Calculated properties

formula, space group, case, theory, remark, result
α-cristobalite SiO2(101) with 4.9 single silanols per nm², -, "reaction O-AlBr2* + H2O → O-AlBr(OH)* + HBr (co-reactant's ligand exchange; following O-H* + AlBr3 → O-AlBr2* + HBr; the grafted Al is bonded to one O and one OH of the surface), 1.63 nm² cell", r²SCAN+rVV10, -, "highest occupied level of the slab (before the step, relative to vacuum) -7.83 eV; lowest unoccupied level of the slab (before the step, relative to vacuum) -1.95 eV; highest occupied level of the slab (after the step, with any gaseous product gone, relative to vacuum) -7.46 eV; lowest unoccupied level of the slab (after the step, with any gaseous product gone, relative to vacuum) -1.97 eV"
V2AlC, P63/mmc, Cr migration by the interstitial mechanism, RPBE on r²SCAN geometries, -, magnetic moment of Cr (at the transition state) 0.52 μB
initially clean TiN(100) with 5.6 H atoms added per nm², -, "recoil ejection of NH2 from the surface, kick along the outward normal to the group NH2 as a whole, which has 2 N-Ti bonds to the surface and whose N lies 0.71 Å below the highest atom, 0.71 nm² cell at 0 K, one trajectory after a recoil of 4.055 eV", r²SCAN molecular dynamics, -, largest displacement in the slab (as the NH2 comes clear) 0.41 Å
As on Ga's site near the interface of Al2O3 on As-terminated GaAs(001), -, "5.2 Å into the GaAs from interface 2, the lower As-terminated (001) face of GaAs against Al2O3, at a site bonded to 4 As", HISS, one site in one model; the same calculation in HSE06 missed its lab check, effective correlation energy U (charge +1) 0.35 eV
reaction Ni(tmeda)Cl2* → Ni(CH3N(CH2)CH2CH2N(CH3)CH3)Cl2* + H* on Al/Ni-terminated NiAl(110) precovered with 5.5 C2H5 per nm², -, "1.64 nm² cell, tmeda: tetramethylethylenediamine", rev-vdW-DF2, "the layer has a lower arrangement that the search missed; the search may have missed a lower arrangement of the layer; the barrier may be too low, as DFT didn't follow the whole path", C-H distance in the transition state (breaking bond) 1.65 Å; magnitude of the transition state's imaginary frequency (rigid slab) 601 cm-1; net Bader charge on the adsorbate in the transition state -0.63 e; zero-point correction to the forward barrier -0.17 eV
cubic AlAs8Ga7, "F-43m, no. 216", "interstitial Cu (Cu_i), an ordered alloy, with the pure elements as reservoirs", rev-vdW-DF2 with HSE06 band edges, a lower state may be missing; not checked against measurements, formation energy with Fermi level in mid gap 1.59 eV; most stable charge with Fermi level in mid gap 1 e
polar o-phase (Pca21) HfO2 containing uncompensated O vacancies at a site concentration of 3.12%, -, "(001) film at -2% biaxial strain, Hf32O62 cell, uniform polarization reversal with oxygen crossing the cation planes, through Pbcm", r2SCAN, not checked against measurements, "switching barrier 148.2 meV per formula unit; energy of the reversed state relative to the start, with the dopants left in place 0.0 meV per formula unit; spontaneous polarization (half the charge switched along c) 67.2 μC/cm²"
bixbyite In2O3, Ia-3, "Au on In's site, charge +1, spin 1/2, on the In site with 6 O at a mean 2.18 Å, about Ci symmetry, nucleus: In with 6 O at 2.13 to 2.23 Å, 3.87 Å from the atom with the most spin, mean of 2 alike", HSE06, "this charge is never the stable one; rough, as it's sensitive to the k-mesh; the isotropic part lacks core polarization", principal ¹¹⁵In hyperfine value (smallest in size) -24.1 MHz; principal ¹¹⁵In hyperfine value (middle in size) -31.5 MHz; principal ¹¹⁵In hyperfine value (largest in size) -32.1 MHz
adsorbate-free W(110), -, "Co atom (in C11H10Co2O5; bonded to 5 C and Co, and to W of the surface) of the adsorbed product of the step CCTBA → CO* + C11H10Co2O5* (CCTBA dissociates at its Co-C bond), coverage 0.88 per nm²", r²SCAN ΔSCF on r²SCAN+rVV10 geometries, not checked against measurements; the product may have lower forms; less sure for a transition metal in a compound, "core-level Co 2p3/2 binding-energy shift (relative to Co bonded to 5 C and Co in gaseous CCTBA, after adding the adsorbate-free surface's work function) -2.65 eV; initial-state part of the Co 2p3/2 shift (relative to Co bonded to 5 C and Co in gaseous CCTBA, after adding the adsorbate-free surface's work function) -0.31 eV; final-state (screening) part of the Co 2p3/2 shift (relative to Co bonded to 5 C and Co in gaseous CCTBA, after adding the adsorbate-free surface's work function) -2.34 eV"
gaseous WCl5(OtBu)⁺, -, "doublet, cation of: (tert-butoxo)pentachlorotungsten", ωB97X-D3(BJ), the ion is at best metastable, zero-point energy 3.636 eV
a-In-Ga-O (In:Ga = 1:2) containing an O_i defect, -, -, HSE06, a learned potential made the glass; not checked against measurements; it may sooner change its charge at some sites; a lower hop is often missed, "standard deviation over sites of the lowest single-hop barrier (charge -2, the spare oxide ion moves on) 0.31 eV"
an extra Rh atom in amorphous SiOₓ with x = 1.75, -, "charge +1, mean over cells", HSE06 on r²SCAN geometries, not checked against measurements; the glass is a bond-switching model; an electronic state is unsure, barrier to migrate 10 Å from its lowest site 2.85 eV
SiOC(CH3)(CHC(CH3)(O))(a) fragmentation to acac(a) + Si(a) on (100)-oriented iridium, -, acac: acetylacetonate, optB88-vdW//rev-vdW-DF2, not checked against measurements, reaction energy (each species adsorbed separately) -0.26 eV
ZrSiO4, I41/amd, "P on Si's site, charge -2, spin 1/2, about C1 symmetry, nucleus: O with 1 Si at 1.66 Å and 2 Zr at 2.08 to 2.31 Å, 2.87 Å from the atom with the most spin", DD-PBE0 on HSE06 geometries, this charge is never the stable one, isotropic ¹⁷O hyperfine coupling a -14.8 MHz; axial ¹⁷O hyperfine coupling b (A∥ = a + 2b) -1.90 MHz; net spin on the atom (in its Voronoi cell) 0.016 electrons
second intermediate formed when F⁻ cleaves the Si-Si bond of SiH2(SiH3)-SiH3 (cluster model of silicon) in water, -, "2 further explicit waters, etchant at 1 mol/L, associative path; at this point: with the bond broken and a new group on the center", ωB97M-V/SMD//B3LYP-D4, -, intrinsic atomic orbital charge on the central Si 0.89 e; intrinsic atomic orbital charge on the leaving Si -0.30 e; Si-F Wiberg bond order (new bond) 0.54
a-GaZnO (Ga:Zn = 1:5), -, "Zn atom (bonded to 4 O; 3.92 Å from the defect) at interstitial H (charge +1; as a hydroxyl; nearest metals Zn at 2.3 Å, Zn at 2.3 Å, Zn at 2.5 Å, Zn at 2.6 Å and Zn at 2.6 Å)", LAK on r²SCAN geometries, such values missed their lab check; a learned potential made the glass, quadrupole coupling C_Q of ⁶⁷Zn 26.7 MHz
a-In–Ga–Zn–O with cation ratio In:Ga:Zn = 4:1:1, -, "O atom (bonded to 2 In, 1 Ga and 1 Zn; 2.77 Å from the defect) at an O vacancy with one H 4.2 Å away (charge -1; as H on metal; the missing O was bonded to 1 In and 2 Ga; the metals nearest to the vacant site are Zn at 1.7 Å, In at 1.8 Å, In at 2.3 Å, In at 2.4 Å and Ga at 3.5 Å)", LAK on r²SCAN geometries, "such values missed their lab check; a learned potential made the glass; metals trap two of the electrons, and in HSE06 such forms are almost never as stable as charge +1", quadrupole coupling C_Q of ¹⁷O 3.03 MHz
a free-standing (-101) film of 8 cation layers cut from monoclinic (P21/c) ZrO2, -, with 3 NH3 taken up on each face per 35 Å² cell, r²SCAN+rVV10, not checked against measurements, "spacing between cation layers 1 and 2 (counted from the surface, mean of both faces) 1.932 Å; spacing between cation layers 2 and 3 (counted from the surface, mean of both faces) 2.012 Å; spacing between cation layers 3 and 4 (counted from the surface, mean of both faces) 1.995 Å; spacing between cation layers 4 and 5 (counted from the surface, mean of both faces) 1.986 Å"
cubic tantalum nitride, "Fm-3m, no. 225", "freestanding nanowire (growth direction [110], diameter 0.42 nm), 4 atoms per repeat, as Ta2N2", PBEsol on rescaled r²SCAN geometries, another spin state competes, density of states at the Fermi level 0.613 states/(eV atom)
"(2×1) Si(100) with I on every dimer atom, one each", -, "etch step F(g) → F (on its neighbour Si), with none of the surface's bonds parted (the first reaction of F• near the Si-Si dimer bond of (*Si)2(*SiI)SiI), 1.18 nm² cell", rev-vdW-DF2//r²SCAN+rVV10, not checked against measurements; includes the strain of a crowded layer; its electronic state is in doubt, reaction energy (from the separated reactants to the product) -3.27 eV
cubic trimolybdenum silicide, "Pm-3n, no. 223", "K replacing Si (K_Si), rich limits set by the pure elements or spontaneous vacancies, ignoring other compounds", r2SCAN, not checked against measurements, "solution energy (Mo-rich, K from bulk K) 7.85 eV; solution energy (Si-rich, K from bulk K) 9.17 eV"
attack of H3PO4(aq) that breaks the Si–N bond of SiF3-N(SiH3)2 (a cluster representing silicon nitride), -, "2 further explicit waters, etchant at 1 mol/L, an alternative to the lowest path found, associative path", ωB97M-V/SMD//B3LYP-D4, this method missed its lab check; ωB97M-V's Si-N barriers are far below those from measured etch rates, Gibbs energy barrier at 25 °C (largest rise from the reactants or any minimum reached first) 42.2 kJ/mol
the aqueous cleavage of the Si-O bond of Si(OH)3-OAs(OH)2 (a cluster model of arsenic-doped oxide) by HF with H3PO4, -, "3 further explicit waters, etchant at 1 mol/L, its parts already together, associative path", ωB97M-V/SMD//B3LYP-D4, this method missed its lab check, electronic energy of the reactant complex relative to the separated reactants -57.8 kJ/mol; electronic energy of the first transition state relative to the separated reactants (Si-F forms and H transfer) -23.0 kJ/mol; electronic energy of the first intermediate relative to the separated reactants (adduct) -50.5 kJ/mol; electronic energy of the second transition state relative to the separated reactants (H transfer) -41.4 kJ/mol; electronic energy of the second intermediate relative to the separated reactants (adduct) -50.6 kJ/mol; electronic energy of the third transition state relative to the separated reactants (Si-O breaks) -41.2 kJ/mol
reaction RhCl(CO)2* → RhCl(CO)* + CO* on Si-terminated MnP-type RhSi(011) (axes b < a < c) precovered with 7.6 Cl per nm², -, 1.58 nm² cell, optB88-vdW//rev-vdW-DF2, "the same calculation in rev-vdW-DF2 missed its lab check on clean surfaces' barriers; the layer rearranges into a higher form than its reference, and a lower one may exist", "energy of the transition state less that on the clean surface, both relative to the gas 1.67 eV"
diamond-cubic Ge, Fd-3m, "As on Ge's site next to a vacancy of Ge, in its lowest form at each charge", HSE06, the spin is unsure, transition level above valence band (-1/-2) 0.44 eV; pressure coefficient of the transition level's height above the valence band (-1/-2) -3 meV/GPa; pressure coefficient of the transition level's depth below the conduction band (-1/-2) 53 meV/GPa
one N atom on free-standing monolayer h-BN with a 21.8° tilt grain boundary of pentagons and heptagons containing B–B bonds, -, "the relaxed defect's two sides differ, and one is called the upper", HSE06-D3(BJ) on r²SCAN+rVV10 geometries, "r2SCAN+rVV10 missed the one such barrier measured; bonds of the sheet break open; changing places with one of the sheet's atoms may be far easier; partly strain, at r2SCAN+rVV10's lattice constant", energy relative to the free atom (at the transition state for passing through) -1.45 eV; energy relative to ½ N2 (at the transition state for passing through) 3.42 eV; energy relative to an adatom on the pristine sheet (at the transition state for passing through) -1.25 eV
"Ca/Zr co-substituted GaN in the layered hexagonal phase, kept flat, with cation-site fractions of 16.7% and 16.7%, respectively", -, "clamped to the wurtzite phase's (0001) plane at -2% biaxial strain, one quasi-random Ga32Ca8Zr8N48 cell", r²SCAN+rVV10, not checked against measurements, lattice constant a 3.288 Å; lattice constant c 5.413 Å
"fluorinated α-Al2O3(0001), θ(F) = 10.2 nm⁻²", -, "reaction Al* + 3 F* + 2 CF3COOH(g) → Al vacancy + AlF(CF3COO)2(g) + 2 HF(g) at a top Al atom (originally bonded to 3 F and 3 O), in a rebuilt form of the surface, 1.37 nm² cell", r²SCAN+rVV10, "this method missed its lab check on which materials etch; the surface has many rebuilt forms, and lower ones may exist", overall reaction energy per atom removed 4.71 eV
HfSiO4, I41/amd, "Ti on Hf's site, charge -1, spin 1/2, about D2d symmetry, nucleus: Ti with 8 O at 2.12 to 2.27 Å, part of the defect and with the most spin", HSE06, "transition-metal guests' couplings missed their lab check; the orbital term is left out, and may be large", axial ⁴⁷Ti hyperfine coupling b (A∥ = a + 2b) 18.9 MHz
a-In–Ga–Zn–O with cation ratio In:Ga:Zn = 1:4:1, -, "O atom (bonded to 3 Ga; 2.34 Å from the defect) at an O vacancy (charge 0; the missing O was bonded to 3 Ga; nearest metals Ga at 1.5 Å, Ga at 1.7 Å, Ga at 2.5 Å, Ga at 3.3 Å and Ga at 3.5 Å)", r2SCAN, not checked against measurements; a learned potential made the glass; with the core hole its sign may differ, initial-state O 1s binding-energy shift (relative to its element's mean in the defect-free film) 0.24 eV; initial-state O 1s binding-energy shift (relative to the same atom without the defect) 0.15 eV
Ga_i near the a-Al2O3/a-InGaZn4O7 interface, -, "0.2 Å into the amorphous Al2O3 from interface 1, bonded to 4 O at charge +3, bonded to 3 O + 2 Zn at charge +1", TASK, one site in one model; one charge is only metastable; includes a wider rearrangement of the stack; the defect moves or rebonds away from this site; not converged with the cell's size; its depth differs with its charge; the same calculation in HSE06 missed its lab check, transition level above valence band of amorphous InGaZn4O7 (+3/+2) 2.64 eV
rhombohedral indium gallium zinc oxide, "R3m, no. 160", "Gd replacing Ga (Gd_Ga), ordered model, neutral, 1e20 defects/cm³, 300 K, relaxation-time approximation", PBEsol (partly with r²SCAN force constants) + T-matrix and Boltzmann transport, "the same calculation in r2SCAN missed its lab check; the real, disordered material conducts heat much less well", phonon frequency (below which 50% of the heat is carried) 1.3 THz; phonon mean free path (below which 50% of the heat is carried) 220 nm